Calculated properties

Crystal; Space group; Case; Theory; Remark; Result
wurtzite aluminum nitride; -; complex of O substituting for N and B substituting for Al, most stable configuration of each charge state; HSE06; not checked against measurements; "(-/0) acceptor level above the valence band 5.06 eV; pressure coefficient of ε(0/-1) − EV 16 meV/GPa; rate of change with pressure of EC − ET for the (0/-1) level 28 meV/GPa"
monoclinic HfO2; P21/c; Ca on Hf's site, net spin 0 μB at charge 0 and 1 μB at charge -1, in a metastable form at charge -1; DD-r2SCAN; one charge is never the lowest (negative U); "(-/0) acceptor level above the valence band 1.81 eV; (-/0) acceptor level below the conduction band 4.77 eV"